When amorphous Si67B28Li5 oxide is calculated with r²SCAN with HSE06's shift (remark: a learned potential made the glass), the theoretical optical band gap Eg from the Tauc plot is 7.921 eV and the n(633 nm) is 1.477.
When amorphous Al47Hf27Y20Sc6 oxide is calculated with r²SCAN with HSE06's shift (remark: a learned potential made the glass), the theoretical optical band gap Eg from the Tauc plot is 5.728 eV and the n(633 nm) is 1.890.
We ran r²SCAN with HSE06's shift on Al0.73Y0.21Si0.06O0.91N0.41 glass (remark: a learned potential made the glass) and found that its theoretical optical band gap Eg from the Tauc plot is 4.616 eV and its n(633 nm) is 1.891.
When B0.5Si0.5O1.21N0.36 glass is calculated with r²SCAN with HSE06's shift (remark: a learned potential made the glass), the theoretical optical band gap Eg from the Tauc plot is 5.876 eV and the n(633 nm) is 1.572.
We ran r²SCAN with HSE06's shift on HfO2–SrO glass (54 mol% HfO2, 46 mol% SrO) (remark: a learned potential made the glass) and found that its theoretical optical band gap Eg from the Tauc plot is 5.375 eV and its n(633 nm) is 1.897.
When SiO2–SrO–CaO glass (52 mol% SiO2, 35 mol% SrO, 13 mol% CaO) is calculated with r²SCAN with HSE06's shift (remark: a learned potential made the glass), the theoretical optical band gap Eg from the Tauc plot is 6.158 eV and the n(633 nm) is 1.636.
We ran r²SCAN with HSE06's shift on SiO2–MgO–Al2O3–B2O3 glass (62.6 mol% SiO2, 25.7 mol% MgO, 7.3 mol% Al2O3, 4.5 mol% B2O3) (remark: a learned potential made the glass) and found that its theoretical optical band gap Eg from the Tauc plot is 6.376 eV and its n(633 nm) is 1.543.
When SiO2–B2O3–ZrO2 glass (75.6 mol% SiO2, 11.1 mol% B2O3, 13.3 mol% ZrO2) is calculated with r²SCAN with HSE06's shift (remark: a learned potential made the glass), the theoretical optical band gap Eg from the Tauc plot is 6.184 eV and the n(633 nm) is 1.512.
When Sn8Se81S11 glass (at.%) is calculated with r²SCAN with HSE06's shift (remark: a learned potential made the glass; this method failed a lab check: Tauc gap, between like materials), the theoretical optical band gap Eg from the Tauc plot is 1.441 eV.
When amorphous Hf76Sc14Ta10 oxide is calculated with r²SCAN with HSE06's shift (remark: a learned potential made the glass), the theoretical optical band gap Eg from the Tauc plot is 5.174 eV and the n(633 nm) is 2.105.
We ran r²SCAN with HSE06's shift on B2O3–SiO2 glass (42.9 mol% B2O3, 57.1 mol% SiO2) (remark: a learned potential made the glass) and found that its theoretical optical band gap Eg from the Tauc plot is 7.908 eV and its n(633 nm) is 1.461.
We ran r²SCAN with HSE06's shift on Ge26Se40S34 glass (at.%) (remark: a learned potential made the glass; this method failed a lab check: Tauc gap, between like materials) and found that its theoretical optical band gap Eg from the Tauc plot is 1.972 eV.
When HfO2–Al2O3–TiO2 glass (65.5 mol% HfO2, 14.9 mol% Al2O3, 19.5 mol% TiO2) is calculated with r²SCAN with HSE06's shift (remark: a learned potential made the glass), the theoretical optical band gap Eg from the Tauc plot is 4.378 eV and the n(633 nm) is 2.079.
When Si0.66B0.25Zr0.09O1.43N0.29 glass is calculated with r²SCAN with HSE06's shift (remark: a learned potential made the glass), the theoretical optical band gap Eg from the Tauc plot is 4.650 eV and the n(633 nm) is 1.613.
When Ge19Si28Se40S13 glass (at.%) is calculated with r²SCAN with HSE06's shift (remark: a learned potential made the glass; this method failed a lab check: Tauc gap, between like materials), the theoretical optical band gap Eg from the Tauc plot is 1.598 eV.
We ran r²SCAN with HSE06's shift on Al2O3–HfO2–ZrO2–TiO2 glass (35.1 mol% Al2O3, 32.4 mol% HfO2, 21.6 mol% ZrO2, 10.8 mol% TiO2) (remark: a learned potential made the glass) and found that its theoretical optical band gap Eg from the Tauc plot is 4.176 eV and its n(633 nm) is 1.941.
We ran r²SCAN with HSE06's shift on Ta2O5–TiO2–Al2O3–Nb2O5 glass (39.8 mol% Ta2O5, 43.8 mol% TiO2, 12.5 mol% Al2O3, 3.9 mol% Nb2O5) (remark: a learned potential made the glass) and found that its theoretical optical band gap Eg from the Tauc plot is 4.370 eV and its n(633 nm) is 2.116.
When HfO2–La2O3–Al2O3 glass (54 mol% HfO2, 27 mol% La2O3, 19 mol% Al2O3) is calculated with r²SCAN with HSE06's shift (remark: a learned potential made the glass), the theoretical optical band gap Eg from the Tauc plot is 5.575 eV and the n(633 nm) is 1.987.
When amorphous Si70Ge20Sr10 oxide is calculated with r²SCAN with HSE06's shift (remark: a learned potential made the glass), the theoretical optical band gap Eg from the Tauc plot is 5.683 eV and the n(633 nm) is 1.547.
We ran r²SCAN with HSE06's shift on TiO2-ZrO2-HfO2 glass (molar ratio 49:37:14) (remark: a learned potential made the glass) and found that its theoretical optical band gap Eg from the Tauc plot is 4.195 eV and its n(633 nm) is 2.314.
When SiO2–K2O glass (85.1 mol% SiO2, 14.9 mol% K2O) is calculated with r²SCAN with HSE06's shift (remark: a learned potential made the glass), the theoretical optical band gap Eg from the Tauc plot is 6.336 eV and the n(633 nm) is 1.478.
We ran r²SCAN with HSE06's shift on Si0.77Y0.23O0.72N0.78 glass (remark: a learned potential made the glass) and found that its theoretical optical band gap Eg from the Tauc plot is 4.618 eV and its n(633 nm) is 1.910.
When amorphous Si56Al17Ge16Zr11 oxide is calculated with r²SCAN with HSE06's shift (remark: a learned potential made the glass), the theoretical optical band gap Eg from the Tauc plot is 5.720 eV and the n(633 nm) is 1.621.
When amorphous Ta68Si13Ti13Ga6 oxide is calculated with r²SCAN with HSE06's shift (remark: a learned potential made the glass), the theoretical optical band gap Eg from the Tauc plot is 4.597 eV and the n(633 nm) is 2.015.
When As50Te13Se37 glass (at.%) is calculated with r²SCAN with HSE06's shift (remark: a learned potential made the glass; this method failed a lab check: Tauc gap, between like materials), the theoretical optical band gap Eg from the Tauc plot is 1.099 eV.
We ran r²SCAN with HSE06's shift on Ta2O5–ZrO2–HfO2–Y2O3 glass (26.8 mol% Ta2O5, 37.9 mol% ZrO2, 31.4 mol% HfO2, 3.9 mol% Y2O3) (remark: a learned potential made the glass) and found that its theoretical optical band gap Eg from the Tauc plot is 4.803 eV and its n(633 nm) is 2.147.
We ran r²SCAN with HSE06's shift on Ge12Sb34Se54 glass (at.%) (remark: a learned potential made the glass; this method failed a lab check: Tauc gap, between like materials) and found that its theoretical optical band gap Eg from the Tauc plot is 1.118 eV.
We ran r²SCAN with HSE06's shift on Ge14Si19Se31S36 glass (at.%) (remark: a learned potential made the glass; this method failed a lab check: Tauc gap, between like materials) and found that its theoretical optical band gap Eg from the Tauc plot is 2.296 eV.
When HfO2–Al2O3–Y2O3 glass (81.7 mol% HfO2, 15.4 mol% Al2O3, 3 mol% Y2O3) is calculated with r²SCAN with HSE06's shift (remark: a learned potential made the glass), the theoretical optical band gap Eg from the Tauc plot is 5.720 eV and the n(633 nm) is 1.995.
When As14Sb36Se50 glass (at.%) is calculated with r²SCAN with HSE06's shift (remark: a learned potential made the glass; this method failed a lab check: Tauc gap, between like materials), the theoretical optical band gap Eg from the Tauc plot is 1.196 eV.
We ran r²SCAN with HSE06's shift on amorphous Ti64Hf14Nb13Si9 oxide (remark: a learned potential made the glass) and found that its theoretical optical band gap Eg from the Tauc plot is 4.150 eV and its n(633 nm) is 2.252.
We ran r²SCAN with HSE06's shift on SiO2–P2O5 glass (93 mol% SiO2, 7 mol% P2O5) (remark: a learned potential made the glass) and found that its theoretical optical band gap Eg from the Tauc plot is 7.914 eV and its n(633 nm) is 1.477.